Computed values

When a Zn atom (bonded to 5 O at 1.97 to 2.12 Å) in a-InGaZnO4 (cooling rate 3 K/ps) (no defects, quench #1) is calculated with HSE06 on r2SCAN geometries (remark: such values missed their lab check; a learned potential made the glass), the quadrupole coupling C_Q of ⁶⁷Zn is 18.7 MHz.
We ran HSE06 on r2SCAN geometries on a Zn atom (bonded to 4 O; 3.07 Å from the defect) at an O vacancy holding one H (charge -1; as H on metal; the missing O was bonded to 2 Ga and 1 Zn; nearest metals In at 1.8 Å, Zn at 2.1 Å, Ga at 2.7 Å, In at 3.0 Å and Ga at 3.1 Å) in amorphous 1:1:2 indium-gallium-zinc oxide (remark: such values missed their lab check; a learned potential made the glass; it may ionize in a larger cell; metals trap two of the electrons, and in HSE06 such forms are almost never as stable as charge +1) and found that its quadrupole coupling C_Q of ⁶⁷Zn is -19.4 MHz.